Computed values

Task: estimate the HSE06 result for Ag on Al's site in wurtzite AlN (space group P63mc) (charge +1, spin 3/2, about C3v symmetry, nucleus: Al with 4 N at 1.87 to 1.90 Å, 3.13 Å from the atom with the most spin, mean of 3 alike) (remark: the isotropic part lacks core polarization).
Answer: principal ²⁷Al hyperfine value (smallest in size) -3.95 MHz, principal ²⁷Al hyperfine value (middle in size) -5.07 MHz and principal ²⁷Al hyperfine value (largest in size) -5.41 MHz